{"compound": "Li7Mn20O40", "space_group": "P1", "method": "r2SCAN+U", "swelling with the Li, against the emptied crystal [%]": 11.7, "mean voltage for removing all the Li [V]": 3.23, "mean binding energy of the Li [eV]": 3.23, "energy above rivals with all the Li removed [meV per atom]": -67}
{"compound": "LiZn2CoMn2O8", "space_group": "C2221", "method": "r2SCAN+U", "swelling with the Li, against the emptied crystal [%]": 0.4, "mean voltage for removing all the Li [V]": 4.86, "mean binding energy of the Li [eV]": 4.86, "energy above rivals with all the Li removed [meV per atom]": 69, "largest strain on taking out all its Li [%]": 0.6}